Calculated properties

Formula; Space group; System; Theory; Result
In1 Mg3; P6₃/mmc, No. 194; constrained to the Ti₃In lattice; r²SCAN; density of states within about 0.2 eV of the Fermi energy 0.385 states/eV per atom
Fe2 Ta1 Zr1; P4/mmm, No. 123; constrained to the ZrTaRu₂ lattice; r²SCAN; "density of states within about 0.2 eV of the Fermi energy 0.921 states/eV per atom; Fermi velocity averaged over the Fermi surface 3.278 10⁵ m/s; near-EF spin polarization -11.48 %; largest single-site spin moment (m_max) 2.069 μB"